Simulation summary

orthorhombic SnCaBa [Pnma] | HSE06 | calculated energy gap 0.63 eV
AuCsTe, (001)-oriented film, thickness ≈ 14 Å, Rb substituted for the outermost Cs | HSE06 | electron affinity 2.44 eV
orthorhombic Pd3Ta [Pmmn] | r²SCAN+SOC | DOS within ~0.2 eV of E_F 0.482 states/eV per atom
triclinic Ga3InPSb3 [P1], (010) face, 8.5 Å thick | HSE06 | IP 5.08 eV
tetragonal Nb3Si2 [P4/mbm], lead replacing niobium (Pb_Nb) (6-fold site), substituted fraction x = 1/18 | HSE06 | DOS within ~0.4 eV of E_F 0.424 states/eV per atom
Ra2CaBi2 [Cc], Sr substituting for Ra (5-fold site), 1 in 12 | PET-MAD-S 1.6 (machine-learned potential) | substitutional energy -0.09 eV
tetragonal GaNi2Pt [I-4m2], (100) face, 3.7 Å thick | PBEsol | surface energy 2.13 J m⁻²
monoclinic Pd7Sr3Si2 [C2/m], neutral silicon vacancy (V_Si), 36-atom supercell, referenced to the pure elements | PET-OMat-S (machine-learned potential) | formation enthalpy 1.45 eV